Calculated properties

Calculations on a gold atom occupying a silver lattice site in gamma-CuTi-type ZrAg (1-in-16 replacement) with r²SCAN+SOC yield a DOS within ~0.4 eV of EF of 0.520 states/eV per atom. Calculations on a phosphorus atom occupying a carbon lattice site in rock-salt VC [Fm-3m] (1-in-16 replacement) with r²SCAN yield a DOS within ~0.4 eV of EF of 0.498 states/eV per atom. Calculations on YNb5VSn6 [Cmm2] with GGA-PBEsol yield a DOS within ~0.4 eV of EF of 0.483 states/eV per atom. With GGA-PBEsol, we obtain for a platinum atom occupying a cobalt lattice site in fluorite-type CoSi2 [Fm-3m] (1-in-8 replacement) a DOS within ~0.4 eV of EF of 0.305 states/eV per atom. Calculations on La3InC [Pm-3m] with LDA yield a DOS within ~0.4 eV of EF of 0.763 states/eV per atom. Calculations on an iron atom occupying a cobalt lattice site (site 1 of 2) in LiCo2 [P6_3/mmc] (1-in-24 replacement) with r²SCAN yield a DOS within ~0.4 eV of EF of 0.643 states/eV per atom, a DOS spin polarization near EF of -62.03 %, a net spin magnetic moment per cell of 41.25 μB and a largest atomic spin magnetic moment of 2.866 μB. Calculations on an isolated sheet of TaSn3Se8 with GGA-PBEsol yield a DOS within ~0.4 eV of EF of 0.287 states/eV per atom. Calculations on CSi5 [P-6m2] with GGA-PBEsol yield a DOS within ~0.4 eV of EF of 0.163 states/eV per atom. Calculations on a tungsten atom occupying a tantalum lattice site (next to 3 Ag, 3 Cu and 6 Ta) in Ta2AgCu3 [P3m1] (25% W doping) with LAK yield a DOS within ~0.4 eV of EF of 0.521 states/eV per atom. With r²SCAN, we obtain for PtNiGeSi [Pm] a DOS within ~0.4 eV of EF of 0.318 states/eV per atom. With LDA, we obtain for a neutral gold vacancy (site 3 of 4) in Au7Cu [C2/m] (24-atom supercell) a DOS within ~0.4 eV of EF of 0.287 states/eV per atom. Calculations on a neutral tungsten vacancy in TiW [Cmmm] (32-atom supercell) with GGA-PBE yield a DOS within ~0.4 eV of EF of 1.334 states/eV per atom. With r²SCAN+rVV10, we obtain for delta-Al3Ni2 a DOS within ~0.4 eV of EF of 0.273 states/eV per atom. Calculations on a bismuth atom occupying a tin lattice site in ordered Sn0.5Ge0.5Te [Pmn2_1] (25% Bi doping) with rev-vdW-DF2 yield a DOS within ~0.4 eV of EF of 0.208 states/eV per atom. With GGA-PBEsol, we obtain for TaNbMo4P6 [Cm] a DOS within ~0.4 eV of EF of 0.430 states/eV per atom. With LDA, we obtain for MnNiP [Pnma] a DOS within ~0.4 eV of EF of 0.604 states/eV per atom, a DOS spin polarization near EF of -37.04 % and a largest atomic spin magnetic moment of 2.556 μB. With GGA-PBEsol, we obtain for Pt3Ge2 [Cmcm] a DOS within ~0.4 eV of EF of 0.377 states/eV per atom. With GGA-PBE, we obtain for Ti4CdAlC2 [P-6m2] a DOS within ~0.4 eV of EF of 0.526 states/eV per atom. With GGA-PBEsol, we obtain for a cadmium atom occupying an aluminum lattice site (site 1 of 4) in RhCo3Ni4Al8 [P4/mmm] (6.25% Cd doping) a DOS within ~0.4 eV of EF of 0.500 states/eV per atom. With PBE+D3(BJ), we obtain for a neutral tin vacancy (site 2 of 4) in SnC [R3m] (32-atom supercell) a DOS within ~0.4 eV of EF of 0.117 states/eV per atom. Calculations on a neutral chlorine vacancy in vacancy-ordered double perovskite Rb2WCl6 [Fm-3m] (36-atom supercell) with r²SCAN+SOC (remark: doubtful: the average over energy may be far from the value at the Fermi level itself, and can even change the other way) yield a DOS within ~0.4 eV of EF of 0.702 states/eV per atom. With GGA-PBEsol, we obtain for a neutral cobalt-on-aluminum antisite defect (next to 6 Al, 4 Co and 4 Ir) in IrCoCuAl3 [P4mm] (24-atom supercell) a DOS within ~0.4 eV of EF of 0.442 states/eV per atom, a DOS spin polarization near EF of -30.83 % and a largest atomic spin magnetic moment of 1.570 μB. Calculations on a gallium atom occupying an aluminum lattice site in Nb3AlC2 [P6_3/mmc] (25% Ga doping) with LAK yield a DOS within ~0.4 eV of EF of 0.279 states/eV per atom. With PW91, we obtain for Mo2CrWB16 [P-1] a DOS within ~0.4 eV of EF of 0.115 states/eV per atom. With rSCAN, we obtain for an iron atom occupying a ruthenium lattice site in Ru2NiAl3 [Cmmm] (25% Fe doping) (remark: doubtful) a DOS within ~0.4 eV of EF of 0.356 states/eV per atom. With GGA-PBE, we obtain for a fluorine atom occupying a nitrogen lattice site (next to 6 Zr) in Zr2NbN3 [P-3m1] (1-in-12 replacement) a DOS within ~0.4 eV of EF of 0.374 states/eV per atom. Calculations on BaSrBiSb5 [P4/mmm] with GGA-PBE (remark: doubtful) yield a DOS within ~0.4 eV of EF of 0.608 states/eV per atom. With PBE+D3(BJ), we obtain for a neutral tellurium vacancy (next to 3 Nb) in NbWS2Te2 [P3m1] (24-atom supercell) (remark: doubtful) a DOS within ~0.4 eV of EF of 0.284 states/eV per atom. With rev-vdW-DF2, we obtain for a hafnium atom occupying a zirconium lattice site in Zr4Co7Ge6 [Im-3m] (1-in-8 replacement) a DOS within ~0.4 eV of EF of 0.543 states/eV per atom. With r²SCAN, we obtain for a zirconium atom occupying a titanium lattice site (site 2 of 2) in ordered Hf0.25Ti0.75N [Cmmm] (biaxial ε∥ = +1% in (001) ({110} in cubic indices), 16.7% Zr) a DOS within ~0.4 eV of EF of 0.401 states/eV per atom. Calculations on a gallium atom occupying a germanium lattice site in ordered TiSi0.75Ge0.25 [Fmmm] (1-in-4 replacement) with GGA-PBE yield a DOS within ~0.4 eV of EF of 0.630 states/eV per atom. Calculations on the neutral vacancy in Pt [I4/mmm] (biaxially strained by -1% in the (001) plane, cell of 27 atoms) with GGA-PBE yield a DOS within ~0.4 eV of EF of 1.487 states/eV per atom.